First-principles data

| crystal | symmetry | system | method | remark | result |
|---|---|---|---|---|---|
| SrAgCu2Sb2 | P-3m1, #164 | potassium substitutional on strontium (K_Sr), 1-in-4 replacement | HSEsol | - | density of states within about 0.4 eV of the Fermi level 0.304 states/eV per atom |
| LaRhGa | P63/mmc | neutral La vacancy, 24-atom cell | r2SCAN-L | doubtful: the average over energy may be far from the value at the Fermi level itself, and can even change the other way | density of states within about 0.4 eV of the Fermi level 0.704 states/eV per atom |
| Mg3Pd3In | R-3m, #166 | iron substitutional on palladium (Fe_Pd), 1-in-12 replacement | r2SCAN | - | density of states within about 0.4 eV of the Fermi level 0.362 states/eV per atom; spin polarisation near the Fermi level -4.49 %; net spin moment of the cell 2.563 μB; largest spin moment on one atom 2.840 μB |
| Ta2NbV2N5 | P3m1 | Mo substituting for V (site 1 of 2), 1 in 8 | r2SCAN+SOC | - | density of states within about 0.4 eV of the Fermi level 0.109 states/eV per atom |
| Zr3Ga5 | Cmcm, #63 | mercury substitutional on gallium (Hg_Ga) (site 1 of 3), 1-in-20 replacement | SOGGA | - | density of states within about 0.4 eV of the Fermi level 0.400 states/eV per atom |
| YFe2CoC | P4/mmm, #123 | - | r2SCAN | doubtful | density of states within about 0.4 eV of the Fermi level 0.657 states/eV per atom; spin polarisation near the Fermi level -28.03 %; largest spin moment on one atom 2.104 μB |
| FeNbF6 | Fm-3m, #225 | neutral iron vacancy (V_Fe), supercell size: 32 atoms | MS-B86bl | - | density of states within about 0.4 eV of the Fermi level 0.323 states/eV per atom; spin polarisation near the Fermi level -99.91 %; net spin moment of the cell 10 μB; largest spin moment on one atom 3.743 μB |
| Ir3Ni5Si8 | Cm, #8 | palladium substitutional on iridium (Pd_Ir) (6-fold site), 1-in-6 replacement | r2SCAN | - | density of states within about 0.4 eV of the Fermi level 0.234 states/eV per atom |
| Pd2CuSn | Fm-3m, #225 | - | SCAN+rVV10 | - | density of states within about 0.4 eV of the Fermi level 0.395 states/eV per atom |
| Ba2Ag6In | P-3m1, #164 | - | r2SCAN | - | density of states within about 0.4 eV of the Fermi level 0.404 states/eV per atom; elastic constant C11 58.67 GPa; elastic constant C12 38.49 GPa; elastic constant C13 47.25 GPa; elastic constant C44 23.34 GPa |
| TiTaNb6 | Amm2, #38 | - | r2SCAN | - | density of states within about 0.4 eV of the Fermi level 1.369 states/eV per atom |
| FeAl6 | Cmcm, #63 | manganese substitutional on iron (Mn_Fe), 1-in-4 replacement | optB86b-vdW | - | density of states within about 0.4 eV of the Fermi level 0.321 states/eV per atom |
| La2CuGa4Al3 | P-4m2, #115 | neutral aluminum vacancy (V_Al) (5-fold site), supercell size: 30 atoms | HISS | doubtful: the average over energy may be far from the value at the Fermi level itself, and can even change the other way | density of states within about 0.4 eV of the Fermi level 0.230 states/eV per atom |
| PdAl5 | I4/mcm, #140 | indium substitutional on palladium (In_Pd), 1-in-8 replacement | r2SCAN | - | density of states within about 0.4 eV of the Fermi level 0.248 states/eV per atom |
| AgAl6 | R-3m, #166 | lead substitutional on silver (Pb_Ag), 1-in-4 replacement | LDA | - | density of states within about 0.4 eV of the Fermi level 0.363 states/eV per atom |
| Mg2Cd2S3Se | Cmmm, #65 | neutral sulfur vacancy (V_S) (next to 4 Cd and 2 Mg), supercell size: 32 atoms | PBEsol | - | density of states within about 0.4 eV of the Fermi level 0.046 states/eV per atom |